Formula	Symmetry	Case	Method	Remark	Result
Sc5AgSe8	I-4	-	DFT-HSE06	-	E$_{form}$ -1.70 eV per atom
rhombohedral CrGaB$_2$O$_6$	No. 148	uniaxial [0001] strain of +2.25%, laterally clamped	DFT-PBEsol	doubtful	electron effective mass 4.32 m_e
trigonal Pt$_2$ZnGa$_2$	No. 164	-	HISS+SOC	-	DOS near E$_F$ (about ±0.2 eV) 0.236 states/eV per atom
tetragonal CoRu$_2$Cu	No. 123	-	SevenNet-0 (machine-learned potential)	without LO-TO splitting	highest phonon wavenumber at q = 0 (without LO–TO splitting) 235 cm^-1